First-principles data

When tetragonal HfIr₆Sn in No. 123 is calculated with r2SCAN meta-GGA, the heat of formation is -0.5 eV atom⁻¹.
When trigonal Ga₂Al₄AsSb₅ in No. 156 is calculated with r2SCAN meta-GGA, the heat of formation is -0.3 eV atom⁻¹.
When cubic Ba₂RuCoO₆ in No. 225 is calculated with DFT-LDA (remark: doubtful: it includes the strain energy of another functional's geometry), the heat of formation is -2.2 eV atom⁻¹.
We ran PET-OMat-S (machine-learned potential) on trigonal Mn₂Ru₃Zn in No. 164 and found that its heat of formation is 0.0 eV atom⁻¹.
When triclinic C₁₂H₄At₄Se₂S₄ in No. 2 is calculated with r2SCAN+SOC (remark: doubtful: it includes the strain energy of another functional's geometry), the heat of formation is 0.3 eV atom⁻¹.
We ran HSE06 hybrid DFT on orthorhombic Au₃GeS₄ in No. 31 (remark: doubtful: it includes the strain energy of another functional's geometry) and found that its heat of formation is 0.0 eV atom⁻¹.
When orthorhombic Ag₂PbSe₃ in No. 36 is calculated with MACE-MPA-0 (machine-learned potential), the heat of formation is -0.1 eV atom⁻¹.
When monoclinic TaNi₂Mo₈ in No. 12 is calculated with DFT (PBEsol), the heat of formation is 0.1 eV atom⁻¹.
When tetragonal Ru₂NiSnSi₂ in No. 123 is calculated with r2SCAN meta-GGA, the heat of formation is -0.3 eV atom⁻¹.
We ran r2SCAN meta-GGA on rhombohedral Pb₆MoW₃O₁₈ in No. 146 and found that its heat of formation is -1.9 eV atom⁻¹.
We ran DFT-LDA on trigonal Hg₅ZnSTe₅ in No. 156 and found that its heat of formation is -0.2 eV atom⁻¹.
When tetragonal In₃Ga₂N₅ in No. 119 is calculated with SevenNet-l3i5 (machine-learned potential), the heat of formation is -0.1 eV atom⁻¹.
We ran r2SCAN meta-GGA on GaAl4P2As3 in R3m and found that its heat of formation is -0.6 eV atom⁻¹.
When trigonal CaLa₂Se₃ in No. 164 is calculated with r2SCAN meta-GGA, the heat of formation is -2.3 eV atom⁻¹.
When triclinic La₄Sc₃InO₁₂ in No. 2 is calculated with mBEEF (remark: doubtful: it includes the strain energy of another functional's geometry), the heat of formation is -3.6 eV atom⁻¹.
We ran DFT (PBEsol) on triclinic AgCuIn₂S₄ in No. 1 and found that its heat of formation is -0.4 eV atom⁻¹.